First-principles data

HSE06+D3 run on AlB2-type ZrB2 in P6/mmm finished: enthalpy of formation = -1.2 eV atom⁻¹; vs lab value: formation enthalpy -78 kcal/mol (single crystal, 298.15 K)